Simulation summary

Q: What does r2SCAN give for Zr6FeBi2 (space group P-62m)?
A: The sizes of spin moments (with spin-orbit coupling, Fe) is 2.08 μB.

Q: What does r2SCAN give for CuMg2Pd2Zn5 (space group P4/mbm)?
A: The colour CIELAB (L*) is 91, the colour CIELAB (a*) is -1, the colour CIELAB (b*) is 9 and the colour CIELAB (C*) is 9.

Q: What does r2SCAN give for Ga4PtSc5 (space group P4/mmm)?
A: The states at the Fermi level per eV per atom of its element (Sc 3d) is 0.47, the states at the Fermi level per eV per atom of its element (Pt 5d) is 0.18, the states at the Fermi level per eV per atom of its element (Ga 4s) is 0.034 and the states at the Fermi level per eV per atom of its element (Ga 4p) is 0.14.

Task: estimate the r2SCAN result for CeO3Rb2 (space group C2/m).
Answer: volume 19 Å³ per atom

Q: What does HSE06 give for Cl2CrFeO2 (space group Pmm2)?
A: The theoretical band gap is 2.7 eV.

Q: What does r²SCAN+rVV10 give for Ba3InP3 (space group Pnma)?
A: The bulk modulus is 37 GPa.

Task: estimate the r2SCAN result for MoPd4Pt3 (space group Pmmn).
Answer: permittivity at 633 nm (ε1) -23 and permittivity at 633 nm (ε2) 40

Q: What does r2SCAN give for CrPtRh2 (space group I-4m2)?
A: The nearest neighbours (Cr–Rh) is 2.70 Å and the nearest neighbours (Rh–Pt) is 2.70 Å.

Task: estimate the r2SCAN result for Mg4Ga2Al5 (space group P2/m).
Answer: mean Bader basin volume (Mg) 6.5 Å³, mean Bader basin volume (Ga) 26.3 Å³ and mean Bader basin volume (Al) 24.6 Å³

Task: estimate the r2SCAN result for EuRu2Si2 (space group I4/mmm).
Answer: electrons per atom (filled shells, Eu 5d) 1.7, band centre from the Fermi level (filled shells, Eu 5d) -3.36 eV, electrons per atom (filled shells, Eu 4f) 6.7, band centre from the Fermi level (filled shells, Eu 4f) -0.40 eV, electrons per atom (filled shells, Ru 4d) 7.5 and band centre from the Fermi level (filled shells, Ru 4d) -2.41 eV

Q: What does r2SCAN give for Ti2RuGa2 (space group P4/mbm)?
A: The mean Bader basin volume (Ti) is 10.4 Å³, the mean Bader basin volume (Ru) is 21.2 Å³ and the mean Bader basin volume (Ga) is 16.6 Å³.

Task: estimate the r2SCAN result for BCa2Ir2Si2 (space group C2/m).
Answer: volume 18 Å³ per atom

Q: What does r²SCAN+U give for La2Ni2O5 (space group C2/c)?
A: The shear modulus is 41.2 GPa, the Young's modulus is 112 GPa, the Poisson ratio is 0.36, the density is 6.88 g/cm³, the hydrostatic bulk modulus is 131 GPa and the universal anisotropy index is 4.0.

Q: What does r²SCAN+rVV10 shifted to the HSE06 gap give for Al2AmBr8 (space group P2/c)?
A: The refractive index at 589 nm (at 5° from a) is 1.84, the refractive index at 589 nm (nearly perpendicular to the ab plane) is 1.87 and the refractive index at 589 nm (along b) is 1.88.

Task: estimate the r2SCAN result for La3Au4Al2 (space group C2/m).
Answer: volume 24 Å³ per atom

Task: estimate the r2SCAN result for the 121Sb Mössbauer spectrum of Ge3Ni4SbY2 (space group P-4m2).
Answer: isomer shift against InSb (Sb) 1.60 mm/s, quadrupole coupling (Sb) 7.33 mm/s, field gradient Vzz (Sb) -16.7 ×10²¹ V/m² and field gradient's asymmetry (Sb) 0.00